## a Ge dangling bond (backed by three Ge) near the interface of Al2O3 on Ge(001), 0.7 Å into the Ge from interface 1, the upper (001) face of Ge against Al2O3, total charge 0, reaction: Ge-H + H2O → Ge-OH + H2
RPBE results
remark: one path at one site in one model; an end point may not be fully relaxed; more than one step, with one saddle converged; not checked against measurements
transition state (TS) energy with the non-interacting neutral passivated defect and H2O gas molecule as the reference: 2.09 eV

## near-interface Si dangling-bond defect backed by one Si and two O in SiO2 on Si(110), 1.4 Å into the amorphous SiO2 from interface 1, total charge 0, reaction: Si-Cl + H2O → Si-OH + HCl
HSE06 results
remark: one path at one site in one model; a higher saddle may be missing; not checked against measurements
transition state (TS) energy with the non-interacting neutral passivated defect and H2O gas molecule as the reference: 1.02 eV